Computed values

[DFT (LDA)] MnAl₂Pd₉ (space group P-3m1, #164): N(E) within ~0.4 eV of E_F = 0.814 states/eV per atom, spin polarization near E_F = 8.93 %, largest atomic spin magnetic moment = 3.702 μB
[DFT-r2SCAN] BaAuO₂ (space group C2/m, #12): unit-cell parameter a = 7.335 Å, b = 10.18 Å, lattice constant c = 3.868 Å, crystallographic density D_x = 8.424 g/cm3, mean NN distance = 2.193 Å, angle between the a and c axes of the conventional cell = 90.19 deg
[MACE-MPA-0 (machine-learned potential)] Rh₂AlSi₂ (space group P-3m1, #164): C44 = 48.02 GPa, Poisson's ratio ν_H in the Hill approximation = 0.350, longitudinal acoustic velocity (polycrystalline average) = 6.405 km/s, transverse elastic wave velocity in the polycrystal = 3.075 km/s, elastic-constant Debye temperature T_D = 419.2 K
[AM05] titanium monosilicide (space group P4/mmm, #123), cell parameters taken from TiAl (remark: doubtful): N(E) within ~0.2 eV of E_F = 0.575 states/eV per atom
[PET-OMAD-S+D3(BJ) (machine-learned potential)] Al₂CS (space group P-4m2, #115): frequency of the lowest Γ-point optical mode (negative values denote imaginary frequencies) = 209.8 cm^-1, mean κ_lat (T = 300 K) = 81.48 W m⁻¹ K⁻¹, κ_L (⊥ c, 300 K) = 93.81 W m⁻¹ K⁻¹, lattice thermal conductivity in the c direction at room temperature = 56.83 W m⁻¹ K⁻¹, κ_l,avg (300 K, no isotope scattering) = 83.12 W m⁻¹ K⁻¹
[r2SCAN+rVV10] ZnIn₂SnO₆ (space group R3, #146): atomic volume = 11.9 Å³/atom
[DFT-r2SCAN] Nb₄N₂SnS (space group P-6m2, #187): atomic volume = 14.8 Å³/atom
[DFT-PBEsol] Rb₂AcBiS₄ (space group P2/m, #10): frequency of the lowest Γ-point optical mode (negative values denote imaginary frequencies) = 20.52 cm^-1, orientationally averaged electronic relative permittivity ε_r,∞ = 5.830, directionally averaged long-wavelength refractive index = 2.415
[DFT-r2SCAN] Au₆MgAl (space group Fm-3m, #225): crystallographic density D_x = 15.04 g/cm3, mean NN distance = 2.887 Å, unit-cell parameter a = 8.165 Å, average of the 12 shortest interatomic distances from the Au site = 2.887 Å
[HSE06+D3] β-gallium(II) sulfide: frequency of the lowest Γ-point optical mode (negative values denote imaginary frequencies) = 24.53 cm^-1
[DFT-PBEsol] ScHfV₂P₂ (space group I4mm, #107): bulk modulus = 174 GPa
[r2SCAN+SOC] VTa2W3 (space group P4/mmm): N(E) within ~0.2 eV of E_F = 0.805 states/eV per atom
[DFT-PBEsol] PbF₃ (space group Fm-3m, #225) (remark: without LO-TO splitting): highest phonon wavenumber at q = 0 (without LO–TO splitting) = 474 cm^-1
[DFT-PBEsol] SrAg2Al3 (space group P6/mmm) (remark: without LO-TO splitting): highest phonon wavenumber at q = 0 (without LO–TO splitting) = 353 cm^-1
[vdW-DF3-opt2] Cr3Si-type V₃Au: theoretical band-gap energy = 0.00 eV; vs expt.: band gap 0 eV (A15, a metal, no gap)
[SOGGA11] TiV₂Si₂ (space group P4/mbm, #127): N(E) within ~0.2 eV of E_F = 0.417 states/eV per atom
[GFN1-xTB (tight binding)] GaB₄N₃P₂ (space group Imm2, #44): bulk modulus = 170 GPa
[DFT-PBEsol] Rh₃Zn₂Sb (space group P-3m1, #164): ab-plane ρ × λ = 14.40 10⁻¹⁶ Ω m², product of resistivity and electron mean free path along the c direction = 14.18 10⁻¹⁶ Ω m², Poisson's ratio ν_H in the Hill approximation = 0.388, longitudinal acoustic velocity (polycrystalline average) = 4.855 km/s, transverse elastic wave velocity in the polycrystal = 2.079 km/s, elastic-constant Debye temperature T_D = 288.0 K
[HSEsol] Ag₂LiAsSe₄ (space group I-4, #82): atomic volume = 24.4 Å³/atom
[DFT-HSE06] strontium orthogermanate (space group I4/mmm, #139): theoretical band-gap energy = 4.54 eV
[DFT-PBEsol] NiW₃B₄ (space group Cm, #8), applied [100]–[010] shear of +5.4% (remark: without LO-TO splitting): highest phonon wavenumber at q = 0 (without LO–TO splitting) = 796 cm^-1
[DFT-r2SCAN] La₂HfZrO₇ (space group Cm, #8): Zr–neighbour distance averaged over the 4 closest atoms = 1.996 Å, Hf–neighbour distance averaged over the 4 closest atoms = 1.984 Å
[DFT (LDA)] HfAg₅ (space group P4/mmm, #123): formation energy = 0.00 eV per atom
[DFT-PBEsol] GaAl₆As₇ (space group I-4m2, #119): bulk modulus = 72 GPa